At the r2SCAN on HSE06 geometries level, Cr on Si's site in 3C-SiC (space group F-43m) (3C polytype, charge 0, spin 1, about Td symmetry, nucleus: Si with 4 C at 1.89 Å, 4.36 Å from the atom with the most spin, mean of 6 alike) (remark: the isotropic part lacks core polarization) shows an isotropic ²⁹Si hyperfine coupling a of -0.65 MHz and an axial ²⁹Si hyperfine coupling b (A∥ = a + 2b) of -0.21 MHz.